Simulation summary

Formula & System & Functional & Remark & Reaction energy for chemisorption from the gas, with reaction at the surface (negative = exothermic) [eV] \\
\hline
PCl3 adsorbed on bare Si(100), with buckled dimers (p(2×2)) & coverage 0.85 per nm², reacted: split into P (on Si) and 3 × Cl (on Si), 3 P-Cl bonds opened & RPBE-D3//r2SCAN+rVV10 & the same calculation in r2SCAN+rVV10 missed its lab check; other products may be lower & -4.80 \\